Simulation summary

DFT-LDA predicts that AlCuW₂ (Pmmm, no. 47) (remark: doubtful) has a mean carrier speed at the Fermi energy of 4.490 10⁵ m/s.